Calculated properties

HfZrO4 (space group Pc), Ag dopant on a Hf site (Ag_Hf), polar orthorhombic phase, alternating Hf/Zr (001) layers, charge state -3 / r²SCAN / ⟨q_Bader⟩ over 2 Zr atoms at 3.5 Å from the defect centre 2.67 e / Bader atomic charge at a single O site (distance to defect centre: 3.6 Å) -1.33 e / Bader atomic charge at a single Hf site (distance to defect centre: 3.6 Å) 2.64 e / ⟨q_Bader⟩ over 2 Zr atoms at 3.6 Å from the defect centre 2.63 e / Bader atomic charge at a single Hf site (distance to defect centre: 3.7 Å) 2.61 e
clean m-ZrO2(-111), surface Zr atom (bonded to 6 O and H, and to N of the adsorbate; 1.3 Å below the adsorbate-free surface's top heavy atom) beside the adsorbed product of the step SiMe3(NMe2) → SiMe3* + NMe2*, surface concentration Γ = 0.75 nm⁻² / r2SCAN on r2SCAN+rVV10 geometries (remark: the product may have lower forms) / initial-state Bader charge of Zr (no core hole) 2.60 e / Bader charge of Zr with the core hole (hole charge included) 2.61 e